| formula | symmetry | case | theory | remark | result |
|---|---|---|---|---|---|
| Ca3HfTi2Ir3Ga3 | Imm2, No. 44 | - | DFT-HSE06 | - | energy of formation -0.50 eV/atom |
| CoPt5Ni4(110) surface | P4/mmm, No. 123 | d_slab = 5.7 Å | AM05 | - | work function 5.01 eV |
| In2Ga3AsSb4 | Imm2, No. 44 | - | DFT-PBEsol | - | elastic Debye temperature 231.2 K |
| Cd2Hg2SSe3 | Amm2, No. 38 | - | DFT-PBEsol | - | volume 27.6 Å³/atom |
| TiNiAl2(11-20) surface | P3m1, No. 156 | d_slab = 8.4 Å | vdW-DF-cx | - | work function 3.65 eV |
| L12 FePd3 | - | vanadium incorporated on the iron sublattice, 1-in-8 replacement | DFT-r2SCAN | doubtful | net spin moment of the cell 33.28 μB |
| In5AlN3P3 | P3m1, No. 156 | neutral indium on the phosphorus site (InP) (site 3 of 3), 36-atom supercell, elemental reference states | SevenNet-0 (machine-learned potential) | - | defect formation energy 2.50 eV |
| MgSc5 | P-6m2 | Mn substituting for Sc (site 1 of 3), 1 in 20 | DFT-r2SCAN | - | lattice constant a 3.269 Å; lattice constant c 15.80 Å; mean distance from the doped site to its 12 nearest neighbours 3.210 Å; change in volume per atom -2.085 % |
| FePdP(100) surface | P4/nmm, No. 129 | d_slab = 5.4 Å | DFT-r2SCAN | - | density of states within about 0.2 eV of the Fermi level 0.545 states/eV per atom; spin polarisation near the Fermi level -16.19 %; largest spin moment on one atom 2.591 μB |
| Sn5Ge6Si5 | P3m1 | neutral Sn vacancy (next to 3 Ge and 1 Si), 64-atom cell | r2SCAN+D3(BJ) | - | density of states within about 0.4 eV of the Fermi level 0.138 states/eV per atom |
| In7GaAsSb7 | Cm, No. 8 | neutral arsenic on the indium site (AsIn) (site 7 of 7), supercell size: 48 atoms | DFT-r2SCAN | doubtful | net spin moment of the cell 0.444 μB; largest spin moment on one atom 0.070 μB |
| SiBiTe3 | - | neutral Si-on-Bi antisite in a sheet, 30-atom cell | HISS | - | ionization energy 5.37 eV |